* Cu2MgAu (P4/mmm): PET-OMAD-S (machine-learned potential) bulk modulus B_0 119 GPa
* RbInO2 (R-3m), -1.5% uniaxial strain along [0001]: PBEsol strain energy 1.834 meV per atom, stress along the uniaxial loading direction (positive for tension) -2.312 GPa